First-principles data

HCHO* → HCO* + H* on Ru(0001) precovered with 0.6 cymene nm⁻², 1.59 nm² cell, cymene: p-cymene | rev-vdW-DF2 (remark: this method missed its lab check on clean surfaces' barriers; any barrier to entering the layer is left out) | apparent activation energy relative to the gas-phase reactant -1.33 eV
Mo(CO)6* splitting into Mo(CO)5* and CO* on the (112) facet of tetragonal MoSi2, Si-terminated, with 4.8 CH3 per nm² preadsorbed, in-plane cell area 1.65 nm² | RPBE//rev-vdW-DF2 (remark: the surface itself rearranges; the layer rearranges into a higher form than its reference, and a lower one may exist) | apparent activation energy relative to the gas-phase reactant 5.01 eV
reaction MoO2(acac)2* → MoO(acac)2* + O* on Mo(110) precovered with 24.0 B per nm², 1.75 nm² cell, acac: acetylacetonate | RPBE//rev-vdW-DF2 (remark: the barrier may be too high, as the path starts above the reactants' lowest state; the search may have missed a lower arrangement of the layer) | apparent activation energy relative to the gas-phase reactant 0.31 eV
the reaction TiCpCl3* → Ti(cyclo[CCHCHCHCH])Cl3* + H* on Al-terminated γ-TiAl(110) precovered with 5.8 C2H5 per nm², 1.37 nm² cell | RPBE//rev-vdW-DF2 (remark: the surface itself rearranges; may include a further rebuilding of the surface) | apparent activation energy relative to the gas-phase reactant 4.71 eV
Ir(CH2CHCH2)(CO)3* → Ir(CH2CHCH)(CO)3* + H* on Ir(111) precovered with 7.4 O/nm², in-plane cell area 1.61 nm² | rev-vdW-DF2 (remark: this method missed its lab check on clean surfaces' barriers; the barrier may be far too high, as the path may not begin at the reactant's lowest pose) | apparent activation energy relative to the gas-phase reactant -1.25 eV
reaction Rh(EtCp)(cod)* → Rh(cod)* + (EtCp)* on Rh(111) precovered with 7.6 O per nm², 1.57 nm² cell, cod: 1,5-cyclooctadiene | RPBE//rev-vdW-DF2 (remark: the layer has a lower arrangement that the search missed; the layer rearranges into a higher form than its reference, and a lower one may exist; the search may have missed a lower arrangement of the layer; any barrier to entering the layer is left out; the saddle is mainly another motion than the bond's breaking) | apparent activation energy relative to the gas-phase reactant 2.10 eV
reaction RuF5* → RuF4* + F* on Al-terminated RuAl(100) precovered with 4.7 C2H5 per nm², in-plane cell area 1.07 nm² | optB88-vdW//rev-vdW-DF2 (remark: the same calculation in rev-vdW-DF2 missed its lab check on clean surfaces' barriers; the layer rearranges into a higher form than its reference, and a lower one may exist) | apparent activation energy relative to the gas-phase reactant -7.30 eV | transition-state energy relative to that on the clean surface, both referenced to the gas phase 1.27 eV
reaction Al(N(CH3)2)3* → Al(N(CH3)2)2* + N(CH3)2* on Al/Ni-terminated NiAl(110) precovered with 2.4 Me-amd per nm², 1.64 nm² cell, Me-amd: N,N'-dimethylacetamidinate | optB88-vdW//rev-vdW-DF2 (remark: the same calculation in rev-vdW-DF2 missed its lab check on clean surfaces' barriers; the saddle has no imaginary mode on a rigid slab; any barrier to entering the layer is left out) | apparent activation energy relative to the gas-phase reactant -0.52 eV